First-principles data

Within HSE06-D3(BJ)//r²SCAN+rVV10, the reaction O-H* + O-Sb(OEt)2* → (O)2Sb(OEt)* + EtOH (later ligand exchange; following O-H* + Sb(OEt)3 → O-Sb(OEt)2* + EtOH; the grafted Sb is bonded to one O of the surface) on amorphous SiO₂ surface with an OH density of 4.1 nm⁻² (1.45 nm² supercell) (remark: r2SCAN+rVV10 missed its lab check on barriers; one patch of a glass that a learned potential made) is found to have an activation energy of 0.74 eV, an activation energy of the reverse reaction starting from the adsorbed products of 0.08 eV and an overall energy barrier including desorption (largest rise from any state to a later one) of 0.80 eV.